First-principles data

| Crystal | Space group | Case | Theory | Solution energy of Cu [eV] | Dissolution energy of copper at saturation [eV] | Cu-induced volume change per dopant atom [Å³] | Heat of solution at saturation minus that from the element [eV] |
|---|---|---|---|---|---|---|---|
| Hf6C5N | C2/m | dilute Cu solute | r2SCAN | 2.19 | 2.24 | 10.7 | 0.05 |
| Ir7Al | Fm-3m | dilute Cu solute | r2SCAN | 0.15 | 0.35 | -1.2 | 0.20 |
| TaHf4N4 | I4/m, No. 87 | dilute Cu dopant | r2SCAN | 2.38 | 2.45 | -0.6 | 0.07 |